DFT results

Within r2SCAN meta-GGA, a (0 0 1)-oriented monoclinic Al3 In1 N4 surface in Cm (Al-terminated, with N and N beneath, from the bulk band edges) is found to have an electron affinity (EA) of 2.8 eV.

a (1 1 0)-oriented tetragonal Fe1 Hf1 O6 Sb1 surface in P4$_{2}$nm (terminated by 3 O, with Fe$_{2}$Hf$_{2}$Sb$_{2}$O$_{6}$ beneath, from the bulk band edges) was studied in r2SCAN+U, where its electron affinity (EA) equals 5.6 eV.